B3LYP gives tetragonal BCu2InS4 (I-4, No. 82) (remark: without LO-TO splitting) a top optical phonon of 577 cm-1.